- HfO₂(-111) (monoclinic), bare slab with 3.1 HF per nm² added, recoil ejection of HfF from the surface, HfF recoiling as a unit along the outward normal, bound to the surface by 5 Hf–O bonds, its Hf initially 2.23 Å below the uppermost atom, 1.31 nm² supercell at 0 K: r²SCAN molecular dynamics (remark: not checked against measurements) est. post-escape outward K.E. of HfFO₂ (recoil energy 26.89 eV) 0.88 eV, est. post-escape outward K.E. of HfFO₂ (recoil energy 28.37 eV) 2.12 eV